Calculated properties

With DFT-HSE06, we obtain for the Si_2O≡Si• center near the interface in model 2 of HfO₂/SiO₂ on Si(001) (0.5 Å into the Si from interface 1, the upper (001) face of Si against SiO2, total charge 0, reaction: Si• + H2 → Si-H + H) (remark: one path at one site in one model; this method missed its lab check) a ΔE(∞), reactants and products each at infinite separation of 0.89 eV.

With HISS, we obtain for a Si dangling bond (backed by three Si, a centre of the Pb family) near the interface of SiO₂/Si(110) (0.9 Å into the Si from interface 1, total charge 0, reaction: Si• + H2 → Si-H + H) (remark: one path at one site in one model; the same calculation in HSE06 missed its lab check) a ΔE(∞), reactants and products each at infinite separation of 1.03 eV.

Calculations on a Ge dangling bond with mixed back-bonding (two Si, one Ge) near SiO₂-covered relaxed Si₀.₂₅Ge₀.₇₅(001) (0.9 Å into the Si0.25Ge0.75 from interface 1, total charge 0, reaction: Ge• + HF → Ge-F + H) with DFT-r2SCAN (remark: one path at one site in one model; an end point may not be fully relaxed; not checked against measurements) yield a ΔE(∞), reactants and products each at infinite separation of 0.98 eV.

Calculations on a Si dangling bond (backed by two Si and one Ge, a centre of the Pb family) near the interface of SiO2 on Si0.75Ge0.25(001) strained to Si (0.9 Å into the Si0.75Ge0.25 from interface 1, total charge 0, reaction: Si• + H2 → Si-H + H) with RPBE (remark: one path at one site in one model; the same calculation in HSE06 missed its lab check) yield a ΔE(∞), reactants and products each at infinite separation of 1.33 eV.